compound, symmetry, system, functional, remark, result
rhombohedral Zn2SSe, R3m, -, r²SCAN+D4, -, computed E_g 2.06 eV
trigonal Ga2InN3, P3m1, +4.5% [11-20]/[0001] shear strain, HSE06@PBE, -, "computed direct gap E_g,dir 1.335 eV"
cubic Al4CaMgO8, F-43m, -, LDA, doubtful: it includes the strain energy of another functional's geometry, ΔE_f -3.28 eV per atom
cubic Cr3BiF12, Im-3m, -, PBE+U, -, largest local magnetic moment (spin contribution) 2.910 μ_B